Calculated properties

Q: What does G0W0@ωB97X-D3(BJ)//ωB97X-D3(BJ) give for gaseous NiI2 (name: nickel diiodide) (remark: not checked against measurements)?
A: The electron binding energy of occupied level 1, numbered downward from the highest with degenerate levels taken together is 10.0 eV, the electron binding energy of occupied level 2, numbered downward from the highest with degenerate levels taken together is 10.1 eV, the electron binding energy of occupied level 3, numbered downward from the highest with degenerate levels taken together is 10.2 eV, the electron binding energy of occupied level 4, numbered downward from the highest with degenerate levels taken together is 10.5 eV, the electron binding energy of occupied level 5, numbered downward from the highest with degenerate levels taken together is 11.0 eV and the electron binding energy of occupied level 6, numbered downward from the highest with degenerate levels taken together is 11.4 eV.

Q: What does G0W0@ωB97X-D3(BJ)//ωB97X-D3(BJ) give for gaseous Zn(NCO) (name: (isocyanato)zinc) (remark: not checked against measurements)?
A: The electron binding energy of occupied level 1, numbered downward from the highest with degenerate levels taken together is 9.1 eV, the electron binding energy of occupied level 2, numbered downward from the highest with degenerate levels taken together is 10.6 eV, the electron binding energy of occupied level 3, numbered downward from the highest with degenerate levels taken together is 10.8 eV, the electron binding energy of occupied level 4, numbered downward from the highest with degenerate levels taken together is 14.9 eV, the electron binding energy of occupied level 5, numbered downward from the highest with degenerate levels taken together is 15.1 eV and the electron binding energy of occupied level 6, numbered downward from the highest with degenerate levels taken together is 15.1 eV.

Q: What does G0W0@ωB97X-D3(BJ)//ωB97X-D3(BJ) give for gaseous MoF3Cl3 (name: trichlorotrifluoromolybdenum) (remark: not checked against measurements)?
A: The electron binding energy of occupied level 1, numbered downward from the highest with degenerate levels taken together is 11.8 eV, the electron binding energy of occupied level 2, numbered downward from the highest with degenerate levels taken together is 12.4 eV, the electron binding energy of occupied level 3, numbered downward from the highest with degenerate levels taken together is 12.5 eV, the electron binding energy of occupied level 4, numbered downward from the highest with degenerate levels taken together is 12.8 eV, the electron binding energy of occupied level 5, numbered downward from the highest with degenerate levels taken together is 12.8 eV and the electron binding energy of occupied level 6, numbered downward from the highest with degenerate levels taken together is 13.9 eV.

Task: estimate the G0W0@ωB97X-D3(BJ)//ωB97X-D3(BJ) result for gaseous ZrCp(NMe2)3 (name: (cyclopentadienyl)tris(dimethylamido)zirconium) (remark: not checked against measurements).
Answer: electron binding energy of occupied level 1, numbered downward from the highest with degenerate levels taken together 7.3 eV, electron binding energy of occupied level 2, numbered downward from the highest with degenerate levels taken together 7.9 eV, electron binding energy of occupied level 3, numbered downward from the highest with degenerate levels taken together 8.1 eV, electron binding energy of occupied level 4, numbered downward from the highest with degenerate levels taken together 8.9 eV, electron binding energy of occupied level 5, numbered downward from the highest with degenerate levels taken together 10.5 eV and electron binding energy of occupied level 6, numbered downward from the highest with degenerate levels taken together 10.9 eV

Task: estimate the G0W0@ωB97X-D3(BJ)//ωB97X-D3(BJ) result for gaseous V(NtBu)F3 (name: (tert-butylimido)trifluorovanadium) (remark: not checked against measurements).
Answer: electron binding energy of occupied level 1, numbered downward from the highest with degenerate levels taken together 11.0 eV, electron binding energy of occupied level 2, numbered downward from the highest with degenerate levels taken together 13.1 eV, electron binding energy of occupied level 3, numbered downward from the highest with degenerate levels taken together 13.5 eV, electron binding energy of occupied level 4, numbered downward from the highest with degenerate levels taken together 13.9 eV, electron binding energy of occupied level 5, numbered downward from the highest with degenerate levels taken together 14.2 eV and electron binding energy of occupied level 6, numbered downward from the highest with degenerate levels taken together 14.5 eV

Task: estimate the G0W0@ωB97X-D3(BJ)//ωB97X-D3(BJ) result for gaseous LaOF (name: fluorooxolanthanum) (remark: not checked against measurements).
Answer: electron binding energy of occupied level 1, numbered downward from the highest with degenerate levels taken together 8.7 eV, electron binding energy of occupied level 2, numbered downward from the highest with degenerate levels taken together 9.2 eV, electron binding energy of occupied level 3, numbered downward from the highest with degenerate levels taken together 9.4 eV, electron binding energy of occupied level 4, numbered downward from the highest with degenerate levels taken together 12.5 eV, electron binding energy of occupied level 5, numbered downward from the highest with degenerate levels taken together 21.4 eV and electron binding energy of occupied level 6, numbered downward from the highest with degenerate levels taken together 25.0 eV

Q: What does G0W0@ωB97X-D3(BJ)//ωB97X-D3(BJ) give for gaseous CoMe2 (name: dimethylcobalt) (remark: not checked against measurements)?
A: The electron binding energy of occupied level 1, numbered downward from the highest with degenerate levels taken together is 8.8 eV, the electron binding energy of occupied level 2, numbered downward from the highest with degenerate levels taken together is 9.2 eV, the electron binding energy of occupied level 3, numbered downward from the highest with degenerate levels taken together is 10.0 eV, the electron binding energy of occupied level 4, numbered downward from the highest with degenerate levels taken together is 10.4 eV, the electron binding energy of occupied level 5, numbered downward from the highest with degenerate levels taken together is 10.4 eV and the electron binding energy of occupied level 6, numbered downward from the highest with degenerate levels taken together is 11.0 eV.

Task: estimate the G0W0@ωB97X-D3(BJ)//ωB97X-D3(BJ) result for gaseous Si(O)H(OH) (name: hydrido(hydroxo)oxosilicon).
Answer: electron binding energy of occupied level 1, numbered downward from the highest with degenerate levels taken together 11.2 eV, electron binding energy of occupied level 2, numbered downward from the highest with degenerate levels taken together 11.6 eV, electron binding energy of occupied level 3, numbered downward from the highest with degenerate levels taken together 12.7 eV, electron binding energy of occupied level 4, numbered downward from the highest with degenerate levels taken together 14.5 eV, electron binding energy of occupied level 5, numbered downward from the highest with degenerate levels taken together 15.4 eV and electron binding energy of occupied level 6, numbered downward from the highest with degenerate levels taken together 15.9 eV